SrSnSb [Cmcm] | r²SCAN+rVV10 | mean imaginary dielectric constant ε₂ due to interband transitions at wavelengths of 800 to 2500 nm 11
RbPb2LaBr8 [P2/m] | r²SCAN+rVV10 shifted to the HSE06 gap | principal index of refraction at λ = 589 nm with vibration direction 34° from c 1.98 | refractive index n at 35° from [100] (λ = 589 nm) 2.05 | RI at 589 nm (along b) 2.06